Crystal	Case	Theory	Remark	Mean Cl-Al ICOHP for added Cl bonded to 2 Al [eV]	Mean ICOBI per Cl–Al bond, added Cl with 2 Al neighbors
hydroxylated α-Al2O3(1-102), with 4.1 terminal OH and 4.1 bridging OH per nm², after replacing 8.2 OH per nm² by Cl	1.22 nm² cell	r2SCAN+rVV10	a rebuilt layer, which a real surface needn't reach; from a provisional projection; the starting surface has a lower form	-4.51	0.51